Computed values

Formula	System	Theory	Result
antipolar orthorhombic (Pbca) HfO2 with Si on 6.25% of the cation sites	clamped to the polar phase's (111) plane at +3% biaxial strain, in its own lowest orientation, one quasi-random Hf30Si2O64 cell	r2SCAN+rVV10	average Bader charge of Si 3.27 e; average Bader charge of Hf 2.73 e; average Bader charge of O -1.38 e
Si-doped antipolar orthorhombic Pbca ZrO2 with 6.25% of the cation sites occupied by Si	coherent with the (001) plane of the polar phase at +2% biaxial strain, in its own most stable orientation, one SQS supercell (Zr30Si2O64)	r2SCAN+rVV10	average Bader charge of Si 3.27 e; average Bader charge of Zr 2.69 e; average Bader charge of O -1.36 e